DFT results

TaSmCa₂O₆ in P2₁, monoclinic, temperature: 300 / r2SCAN meta-GGA / κL along c at room temperature (r2SCAN-BTE) 1.82 W/m·K